First-principles data

orthorhombic Ta2NbWRu2 (Cmmm), at a pressure of 5 GPa; DFT-r2SCAN; lowest optical phonon at the zone centre (negative if imaginary) 104.4 cm⁻¹
MgHfNi4 (F-43m); vdW-DF-C09; volume 13 Å³ per atom